Formula; Case; Functional; Remark; Reaction energy of the ligand's uptake [eV]
HfF4 (100) with one HfF4 unit added; reaction Hf(C2H5)3* + F* + C2H6(g) → Hf(C2H5)4* + HF(g) at the added Hf atom (originally bonded to 6 F), A = 1.52 nm² per surface cell; rev-vdW-DF2//r²SCAN+rVV10; not checked against measurements; 3.04
SnF4 (001) surface; reaction Sn(SCH3)3* + F* + CH3SH(g) → Sn(SCH3)4* + HF(g) at a top Sn atom (originally bonded to 6 F), A = 1.65 nm² per surface cell; ωB97M-V//r²SCAN+rVV10; "not checked against measurements; a state may be metastable"; -0.02